1. amorphous Al2O3 with 7.2 OH per nm², C atom (in a molecule with no bond to the surface; bonded to H and 2 C; one of 2 alike) of intact adsorbed pyrrole, coverage 0.90 per nm²: HSE06 ΔSCF on r2SCAN+rVV10 geometries (remark: one small patch, and a learned potential made the glass; the surface is metastable, as it has a lower form; a bond of the surface opens) binding energy E$_{b}$ of the carbon 1s level with respect to the vacuum level of the surface without adsorbates (calibrated to one measured line) 289.16 eV